DFT results

Q: What does DFT (r2SCAN) give for B1 N1 Nb2 in Cmcm, #63?
A: The ħω_max is 92 meV.

Q: What does DFT (r2SCAN) give for Al15 Er4 Y1 in R3̄m, #166?
A: The ħω_max is 40 meV.